| Crystal | Symmetry | Case | Functional | Remark | Result |
|---|---|---|---|---|---|
| an O vacancy in amorphous InGaZnO4 (cooled at 3 K/ps) | - | - | HSE06 + transition-state theory with r2SCAN prefactors | a learned potential made the glass; not checked against measurements | standard deviation over samples of Ea for defect diffusion, charge state +2, T from 100 to 400 °C 0.28 eV |
| surface reaction N2H4* + Br* ⟶ NH2NH* + HBr* on the W(110) slab | - | - | r2SCAN+rVV10//rev-vdW-DF2 | the same calculation in rev-vdW-DF2 missed its lab check; a lower path, on which other bonds change too, may exist | activation barrier with respect to the separately adsorbed reactants 2.46 eV |
| glassy SiO2 | - | one CO molecule, at one cell's lowest site, centred 3.26 Å from the nearest atom of the undisturbed glass, closest contact C to O 3.16 Å | r2SCAN on r2SCAN+rVV10 geometries | not checked against measurements; a learned potential made the glass | solution energy (relative to the free gas, negative if bound) -0.10 eV |
| the reaction CH3CCH* → CH3CC* + H* on Si-terminated NiSi2(111) | - | - | r2SCAN+rVV10//rev-vdW-DF2 | the same calculation in rev-vdW-DF2 missed its lab check | activation energy (Ea) relative to the adsorbed reactant state 1.55 eV; apparent activation barrier, referenced to the gas-phase reactant -0.45 eV |
| ZB gallium monoarsenide | - | fluorine replacing arsenic (F_As), charge +1, spin 1/2, about Cs symmetry, nucleus: Ga with 4 As at 2.45 to 2.46 Å, 4.04 Å from the atom with the most spin, mean of 2 alike | DD-PBE0 on HSE06 geometries | this charge is never the stable one; the isotropic part lacks core polarization | A_iso(⁶⁹Ga) 89.9 MHz; Ga-69 dipolar hyperfine constant A_dip (A∥ = A_iso + 2A_dip) 5.28 MHz |
| monoclinic diarsenic triselenide | #14 | interstitial ruthenium (Ru_i) | DD-RSH-CAM | a lower state may be missing; this method missed its lab check on levels | zero-phonon energy for electron capture at a centre of charge +2 1.21 eV; Franck–Condon shift for electron capture at charge +2 0.23 eV; average phonon energy ⟨ħω⟩ for electron trapping at a defect of charge +2 12 meV; lower limit on the Huang–Rhys factor for electron capture by a center of charge +2 19.0; classical activation energy for non-radiative electron capture by a centre of charge +2 1.04 eV; free-to-bound emission peak (radiative electron capture, initial q = +2) 0.98 eV |
| one Ni atom on free-standing monolayer 1H-MoS2 with one S vacancy in the upper face, at 4% biaxial tension | - | where it lands from above, in a periodic sheet of 80 atoms | HSE06+rVV10 on r2SCAN+rVV10 geometries | - | HOMO level, with the atom-side vacuum level as zero -6.05 eV; LUMO level, with the atom-side vacuum level as zero -4.85 eV |
| [HfCl3(OH)2(H2O)]⁻ in aqueous solution | - | octahedral, singlet | B3LYP-D4/C-PCM with no outer waters | - | O–H bond length of the H with the most positive partial charge 0.972 Å; zero-point energy correction 133.2 kJ mol⁻¹; coordination number of Hf 6 |
| gaseous Cu(PH3)⁻ | - | singlet, in loosely held pieces, anion of: (phosphine)copper | ωB97X-D3(BJ) | - | copper–phosphorus distance 4.147 Å |
| H⁺ release from aqueous [Cu(C2H8N2)(H2O)]⁺ to form dissolved [Cu(C2H8N2)(OH)] | - | ligand, in any protonation state: ethylenediamine | DLPNO-CCSD(T)/CBS//B3LYP-D4 plus ωB97M-V/SMD solvation with no outer waters and a literature proton hydration energy | the same calculation in ωB97M-V/SMD missed its lab check; the method's mean absolute error on like measurements is 4.4 log units | negative base-10 logarithm of the acid dissociation constant at 25 °C 11.0 |
| CsCl-structure RuAl(110) / 7-plane N-terminated rock-salt TiN(111) / CsCl-structure RuAl(110) | - | listed from the bottom up, matched at 6:10:6 surface cells, strained by up to 1.6%, each crystal's close-packed rows turned from the last one's by 19° then 19° | r2SCAN meta-GGA | an idealized interface | net Bader charge on the lower RuAl per unit interface area 8.1 e/nm²; net Bader charge of the TiN normalised by interface area -16.1 e/nm²; areal net Bader charge of the upper RuAl 7.9 e/nm² |
| Gd,Ge-codoped polar orthorhombic (Pca2_1) ZrO2 with Gd on 6.25% and Ge on 3.12% of the cation sites and compensating vacancies on 1.56% of the O sites | - | stress-free, one quasi-random Zr29Gd2GeO63 cell | r2SCAN+rVV10 | - | average Bader charge of Gd 2.21 e; average Bader charge of Zr 2.69 e; average Bader charge of Ge 2.48 e; average Bader charge of O -1.35 e |